Computed values

hydrogen loss from adsorbed CH3CCH2 (CH3CCH2* → CH2CCH2* + H*) on the Mo/Si-terminated (110) slab of tetragonal MoSi2
functional: harmonic transition-state theory on RPBE//rev-vdW-DF2
log10 of the forward rate constant in s⁻¹ at 200 °C: 10.9
log10 of the forward rate constant in s⁻¹ at 300 °C: 11.3
log10 of the forward rate constant in s⁻¹ at 400 °C: 11.6
300 °C reverse rate constant per site at unit coverages, log10(k/s⁻¹): 10.4

AlH(CH3)2* dissociation into Al(CH3)2* and H* on Al-terminated Al3Ti(110) with 17.9 preadsorbed Ti atoms per nm², supercell area of 1.4 nm²
functional: rev-vdW-DF2
remark: this method missed its lab check on clean surfaces' barriers; the surface itself rearranges; the program warned about an electronic state; no saddle, as the path falls straight to the products; a reactant or product has no intact minimum
peak energy of the proposed reaction pathway with respect to the gaseous reactant: -3.94 eV

polar orthorhombic (Pca21) Hf0.5Zr0.5O2 with Ga on 12.5% of the cation sites and compensating vacancies on 3.12% of the O sites, (111) film at +2% biaxial strain, one quasi-random Hf14Zr14Ga4O62 cell, uniform polarization reversal with oxygen crossing the cation planes, through Pbcm
functional: PBEsol
remark: the same calculation in r2SCAN+rVV10 missed its lab check; the polar phase is strongly distorted; includes an atom's hop to another site; real films switch at far lower fields
intrinsic coercive field from the maximum slope of the switching path, forward: 13.1 MV/cm
intrinsic Ec from the steepest slope of the path (backward): 10.9 MV/cm

interstitial hydrogen near the interface of amorphous Al2O3 on (-201) β-Ga2O3, 4.7 Å from interface 1 in a-Al2O3, bonded to 1 O for q = +1 and to 2 Al for q = -1
functional: HISS
remark: one site in one model; a metastable level in HSE06; the same calculation in HSE06 missed its lab check
charge transition level (CTL) 0/-1 with the β-Ga2O3 VBM set to zero: 4.07 eV

α-quartz SiO2(0001) with a bare, siloxane-reconstructed surface, etch step (*O)2SiF2 + HF(g) → (*O)SiF3 + *OH (HF breaking the Si-O back bond; once the site has reacted with 2 HF), cell area 1.44 nm²
functional: transition-state theory on RPBE//r2SCAN+rVV10
remark: r2SCAN+rVV10 missed its lab check on barriers
decadic logarithm of the barrier-crossing frequency per vacant site in s⁻¹ from the gas at 1 Torr and 25 °C: -17.1
decadic logarithm of the barrier-crossing frequency per vacant site in s⁻¹ from the gas at 1 Torr and 250 °C: -9.1
decadic logarithm of the barrier-crossing frequency per vacant site in s⁻¹ from the gas at 1 Torr and 600 °C: -4.7

amorphous gallium zinc oxide with an atomic Ga:Zn ratio of 1:2, Ga atom (bonded to 4 O at 1.86 to 1.87 Å), quenched sample no. 3, free of defects
functional: HSE06 on r2SCAN geometries
remark: such values missed their lab check; a learned potential made the glass; the sign means little, as η is near 1
C_Q(⁷¹Ga): -11.0 MHz

a-InGaZnO (In:Ga:Zn = 2:1:3), O atom (bonded to 2 In and 1 Ga; to 2 In, 1 Ga and 1 Zn without the defect; 1.62 Å from the defect) at interstitial H (charge -1; as a hydroxyl; nearest metals Zn at 2.1 Å, Zn at 2.3 Å, Zn at 2.4 Å, In at 2.5 Å and In at 2.7 Å)
functional: r2SCAN
remark: not checked against measurements; a learned potential made the glass; the structure isn't a minimum in HSE06; metals trap two of the electrons, and in HSE06 such forms are almost never as stable as charge +1; includes a lasting rearrangement of the glass; without the cell's charged background, about 0.2 eV higher per unit of positive charge; with the core hole its sign may differ
initial-state O 1s core-level binding energy shift relative to the O average in the defect-free film: -0.27 eV
initial-state O 1s core-level shift (CLS) from the same atom's binding energy in the pristine structure: -0.09 eV

baddeleyite-type HfO2, Nb_{Hf}–Y_{Hf} center, charge -1, spin 1/2, about C1 symmetry, nucleus: Nb with 7 O at 2.00 to 2.26 Å, part of the defect and with the most spin
functional: r2SCAN on HSE06 geometries
integrated spin magnetization in the atom's Voronoi volume: 0.739 electrons

O vacancy with 2 added F atoms near the amorphous ZrO2/amorphous SiO2 interface, 1.2 angstroms inside the ZrO2 (amorphous) from interface 1
functional: HSE06
remark: one site in one model; shallow levels aren't counted
equilibrium charge state over the entire bandgap of amorphous ZrO2: 0.00 e

outward diffusion of F at the Al-terminated θ-CuAl2(001) surface, 1.4 F atoms/nm², from its most stable site 2.15 to 5 Å deep to that up to 2.15 Å deep
functional: BEEF-vdW on rescaled rev-vdW-DF2 geometries
remark: not checked against measurements
overall energy barrier without zero-point correction: 0.62 eV

TiB2 in P6/mmm, Hf migration by the vacancy mechanism, on Ti's site, paired with a vacancy of Ti
functional: RPBE on r2SCAN geometries
remark: not checked against measurements; may not be converged with the cell's size
solute–vacancy binding energy (positive = attractive): 0.04 eV

the aqueous cleavage of the Ge-O bond of Ge(OH)3-OSiH3 (a cluster model of SiGe's oxide) by acid hydrolysis with H3O⁺, 6 further explicit waters, etchant at 1 mol/L, associative path
functional: LC-ωPBE-D3(BJ)/SMD//B3LYP-D4
remark: this method missed its lab check; in ωB97M-V/SMD it lies below a neighboring minimum, so is no barrier from that side; probably too high, as the hydronium must stay beside the bond
ΔG‡ of TS2 (2 H transfers) measured from the separated reactants at 25 °C: 41.4 kJ/mol

gaseous GeCl3(acac), name: (acetylacetonato)trichlorogermane
functional: binary-encounter-Bethe (BEB) theory on G0W0 levels//ωB97X-D3(BJ)
remark: not checked against measurements
total electron-impact ionization cross section at 70 eV: 28.3 Å²
total electron-impact ionization cross section at 100 eV: 27.6 Å²
total electron-impact ionization cross section at 200 eV: 21.8 Å²
total electron-impact ionization cross section at 500 eV: 12.8 Å²
total electron-impact ionization cross section at 1000 eV: 7.73 Å²

Ru(0001), with a quarter layer of O in hcp hollows (2×2), Br atom (bonded to Ti) of intact adsorbed TiBr4, coverage 0.99 per nm²
functional: RPBE ΔSCF on r2SCAN+rVV10 geometries
remark: its lab check passed, but had no case like this; partly dissociated, with a bond stretched by over 18%; at best metastable, as a reacted form is lower; a bond of the surface opens
Br 3d5/2 binding energy (referenced to the Fermi level, calibrated to one measured line): 68.40 eV

amorphous indium zinc oxide with an atomic In:Zn ratio of 2:1, O atom (bonded to 3 In and 1 Zn; 2.58 Å from the defect) at an O vacancy holding one H (charge -1; as H on metal; the missing O was bonded to 3 In; nearest metals In at 1.9 Å, In at 2.0 Å, In at 2.7 Å, Zn at 3.0 Å and Zn at 3.1 Å)
functional: HSE06 on r2SCAN geometries
remark: such values missed their lab check; a learned potential made the glass; it may ionize in a larger cell; metals trap two of the electrons, and in HSE06 such forms are almost never as stable as charge +1
¹⁷O quadrupole coupling C_Q (eQV_zz/h): 2.52 MHz

the reaction Al(CH3CH(CH2)CH3)2(iPr-amd)* → Al(CH3CH(CH2)CH3)(iPr-amd)* + CH3CH(CH2)CH3* on Al-terminated Ni2Al3(10-11), iPr-amd: N,N'-diisopropylacetamidinate
functional: optB88-vdW//rev-vdW-DF2
remark: this method puts whole depositions too far uphill
reaction energy with each species adsorbed separately: -1.23 eV

amorphous indium zinc oxide with an atomic In:Zn ratio of 1:2, O atom (of those within 4 Å) whose 1s level changes most at an O vacancy holding one H (charge -1; with two electrons trapped on metals)
functional: HSE06 on r2SCAN geometries
remark: such values missed their lab check; a learned potential made the glass; most sites may ionize in a larger cell; some sites include a lasting rearrangement of the glass; most sites are probably less stable than at charge +1
¹⁷O C_Q magnitude (mean of 24 sites): 3.17 MHz
24-site minimum of the magnitude of C_Q = eQV_zz/h for O-17: 1.48 MHz
¹⁷O NMR quadrupolar coupling magnitude abs(C_Q), highest of 24 sites: 5.62 MHz
standard deviation (1σ) of the magnitude of the ¹⁷O quadrupolar coupling constant C_Q over 24 sites: 1.22 MHz
mean absolute ¹⁷O NQCC (C_Q) for the 3 sites with a first coordination shell of 2 In and 1 Zn: 4.95 MHz
mean absolute ¹⁷O NQCC (C_Q) for the 7 sites with a first coordination shell of 2 In and 2 Zn: 2.65 MHz

Nb4N3 in I4/mmm, Mo migration by the vacancy mechanism, on Nb's site, paired with a vacancy of Nb
functional: PBEsol on r2SCAN geometries
remark: not checked against measurements; activation energies built on it missed their lab check
migration barrier within the (001) plane: 3.53 eV
upper bound on the 3D migration barrier: 4.64 eV
E_saddle,max (solute hops) − E_min (solute–vacancy pair): 3.26 eV

NbAl3 in I4/mmm, Cd on Al's site, the lowest of the inequivalent sites
functional: optB86b-vdW on r2SCAN geometries
remark: not checked against measurements
solution energy of Cd relative to bulk Cd and bulk Al: 1.11 eV

amorphous indium gallium oxide with an atomic In:Ga ratio of 1:2, In atom (bonded to 5 O; to 6 O without the defect; 2.49 Å from the defect) at an O vacancy (charge +2; the missing O was bonded to 2 In and 1 Ga; nearest metals In at 2.1 Å, Ga at 2.2 Å, In at 2.5 Å, In at 2.9 Å and In at 3.1 Å)
functional: r2SCAN
remark: such values missed their lab check, which had only other elements; a learned potential made the glass; includes a lasting rearrangement of the glass
¹¹⁵In quadrupolar coupling constant C_Q: 321 MHz
asymmetry parameter η of the electric field gradient tensor: 0.55

P-3m1 hexagonal La2O3 (11-20) film, free-standing, 8 cation layers, Miller indices referred to a 3.9 × 3.9 × 6.1 Å cell, 4 H2O adsorbed per 41 Å² surface cell on each side
functional: r2SCAN+rVV10
remark: not checked against measurements
longitudinal surface stress along the 6.08 Å edge of the surface cell (negative if compressive): -1.01 N/m
surface stress perpendicular to the 6.08 Å cell edge (tensile positive): 0.11 N/m
surface shear stress magnitude along the 6.08 Å cell vector: 0.08 N/m

periodic bulk crystal of ScF3 in Pm-3m, etch reaction ScF3(s) + 3 Hdmae(g) → Sc(dmae)3(g) + 3 HF(g) (dmae = 2-dimethylaminoethoxide)
functional: rev-vdW-DF2//r2SCAN+rVV10
remark: only r2SCAN+rVV10 has a lab check's verdict
net reaction energy per atom removed: 3.30 eV

decomposition of adsorbed Ru(CO)3 to adsorbed Ru(CO)2 and adsorbed CO on Al/Ru-terminated RuAl(110)
functional: harmonic transition-state theory on r2SCAN+rVV10//rev-vdW-DF2
remark: the same calculation in rev-vdW-DF2 missed its lab check on barriers; the slab's lower magnetic state isn't used
log10 of the forward rate constant in s⁻¹ at 200 °C: 11.8
log10 of the forward rate constant in s⁻¹ at 300 °C: 12.0
log10 of the forward rate constant in s⁻¹ at 400 °C: 12.1
300 °C reverse rate constant per site at unit coverages, log10(k/s⁻¹): 10.2

single Pt adatom on 4H-SiC(0001) with one H bonded to each top Si atom
functional: PBEsol
remark: the same calculation in r2SCAN+rVV10 missed its lab check on barriers; it has partly or wholly broken a bond of the surface
adatom migration barrier for hopping in the most favorable direction: 0.320 eV

amorphous In-Ga-Zn oxide (In:Ga:Zn = 1:1:2), metal with a share of the trapped electrons at an O vacancy holding one H (charge -1; with two electrons trapped on metals)
functional: HSE06 ΔSCF on r2SCAN geometries
remark: not checked against measurements; a learned potential made the glass; without the cell's charged background, about 0.2 eV higher per unit of positive charge; most sites may ionize in a larger cell; some sites include a lasting rearrangement of the glass; most sites are probably less stable than at charge +1
mean shift in Zn 2p core-electron binding energy (ΔCEBE) across 14 sites where the atom is zinc, measured from that element's average in the defect-free film: -0.06 eV
min. ΔBE(Zn 2p) (14 Zn sites, vs. mean Zn BE of the defect-free film): -0.49 eV
maximum ΔEB(Zn 2p) over 14 Zn-occupied sites, referenced to the mean for Zn in the defect-free film: 0.62 eV

amorphous indium zinc oxide with an atomic In:Zn ratio of 1:3, O atom (bonded to 1 In and 3 Zn; 3.05 Å from the defect) at interstitial H (charge -1; as a hydroxyl; nearest metals Zn at 2.3 Å, Zn at 2.5 Å, Zn at 2.7 Å, In at 2.7 Å and In at 2.7 Å)
functional: r2SCAN
remark: such values missed their lab check; a learned potential made the glass; it may ionize in a larger cell; metals trap two of the electrons, and in HSE06 such forms are almost never as stable as charge +1
¹⁷O quadrupole coupling C_Q (eQV_zz/h): 2.17 MHz
asymmetry parameter η of the electric field gradient tensor: 0.79

elementary step *Pt(CH3C(O)CHC(CH2)O)(acac) → *Pt(acac) + *CH3C(O)CHC(CH2)O over Pt(111), acac: acetylacetonate
functional: rev-vdW-DF2
remark: this method missed its lab check; DFT didn't follow the whole path; the saddle is mainly another motion than the bond's breaking
activation energy (Ea) relative to the adsorbed reactant state: 1.10 eV

amorphous indium gallium oxide with an atomic In:Ga ratio of 3:1, In atom (with a share of the trapped electrons; neighbours O at 2.09, 2.15, 2.16 and 2.27 Å; nearest metal In at 2.87 Å; 1.8 Å from the defect) at an O vacancy (charge 0; the missing O was bonded to 3 In and 1 Ga; nearest metals In at 1.8 Å, In at 2.0 Å, Ga at 2.1 Å, In at 2.7 Å and Ga at 3.7 Å)
functional: r2SCAN ΔSCF
remark: not checked against measurements; a learned potential made the glass; it may ionize in a larger cell
In 3d XPS binding energy shift vs. the mean over In atoms in the defect-free film: -0.51 eV

single Co adatom on the Cu(111) surface whose outermost layer is one-quarter Sb
functional: transition-state theory on r2SCAN+rVV10
remark: not checked against measurements; the added element's arrangement is assumed
per-path rate constant for hopping in the lowest-barrier direction at 25 °C: 9.3e+06 s⁻¹
per-path rate constant for hopping in the lowest-barrier direction at 100 °C: 1.1e+08 s⁻¹
per-path rate constant for hopping in the lowest-barrier direction at 250 °C: 1.9e+09 s⁻¹
per-path rate constant for hopping in the lowest-barrier direction at 400 °C: 9.4e+09 s⁻¹

step in which adsorbed Al(CH3)3 and adsorbed NiCl2 react to give adsorbed Al(CH3)3Cl and adsorbed NiCl on Al-terminated NiAl(100)
functional: harmonic transition-state theory on r2SCAN+rVV10//rev-vdW-DF2
remark: the same calculation in rev-vdW-DF2 missed its lab check on barriers; only an estimate, as no saddle converged; further bonds break past the saddle
base-10 logarithm of the per-site forward rate constant in s⁻¹ at 200 °C and unit coverages: 10.0
base-10 logarithm of the per-site forward rate constant in s⁻¹ at 300 °C and unit coverages: 10.6
base-10 logarithm of the per-site forward rate constant in s⁻¹ at 400 °C and unit coverages: 10.9

AlF2 on aluminum-terminated D0₂₃-structured ZrAl3(110)
functional: RPBE//rev-vdW-DF2
remark: the same calculation in rev-vdW-DF2 missed its lab check
formation energy w.r.t. Al(s) + HF(g) + H2(g): -3.36 eV

fluorinated wurtzite ZnO(10-10) with 11.9 F/nm², ligand transfer F* + SiI(CH3)3 → I* + SiF(CH3)3, which hands I to a top Zn atom (originally bonded to 4 F and 1 O), 1.34 nm² supercell
functional: RPBE//r2SCAN+rVV10
remark: r2SCAN+rVV10 missed its lab check on barriers; a higher saddle may lie on the way; the surface is metastable, as it has a lower form
forward activation barrier starting from the adsorbed reactant: 0.36 eV
relative energy of the transition state, with the separated reactants as zero: 1.14 eV
barrier for the reverse step, starting from the adsorbed products: 1.85 eV